Computed values

AlGa2PAs2 (P3m1, No. 156) by WC => cell volume per atom 22 Å3/atom